Simulation summary

r2SCAN+rVV10 predicts that Hg2SnGeAs4 (I-4) has a B_0 of 61 GPa.
DFT-r2SCAN predicts that Ca3La2O12Te2 (No. 14) has a B_0 of 101 GPa.
DFT-r2SCAN gives GeHf2Si3 (No. 5) a B_0 of 137 GPa.
r2SCAN+rVV10 gives LaNbO4 (lanthanum niobate) (No. 13) a B_0 of 149 GPa. Measurements on LaNbO4 (C2/c) find a bulk modulus of 111 GPa.